compound, space group, case, theory, binding energy E_b of the least strongly bound sodium atom [eV], deintercalation potential of the least strongly bound Na atom [V], effective volume of the most weakly bound Na atom [Å3], change in net cell magnetisation due to a single neutral Na vacancy [Bohr magnetons], voltage for removal of the first Na atom [V]
P-phase NaNbO3, Pbcm, element: Na, r²SCAN, 4.87, 4.87, -0.5, 1, 4.87
NaMgPO4, #62, element: Na, r²SCAN, 5.13, 5.13, -0.7, 1, 5.13
NaNbSiO5, #14, element: Na, r²SCAN, 5.52, 5.52, -4.0, 1, 5.52